Calculated properties

LuO₆Pb₂Sb [#12] was studied in r2SCAN, where its computed band gap equals 2.8 eV. Within r2SCAN, lithium permanganate [#63] is found to have a computed band gap of 1.7 eV. Within r2SCAN+rVV10, Nb₃Te₂ [#139] is found to have a computed band gap of 0.0 eV. Within HSE06, CuF₄Li [#140] is found to have a computed band gap of 3.7 eV. LiMoSe₂ [#2] was studied in HSE06, where its computed band gap equals 1.3 eV. GaPS₂Zn₂ [#44] was studied in r2SCAN+rVV10, where its computed band gap equals 2.5 eV. Within HSE06, BaFO₂Sc [#123] is found to have a computed band gap of 4.8 eV. Within HSE06, Bi₂KS₄Tl [#74] is found to have a computed band gap of 0.6 eV.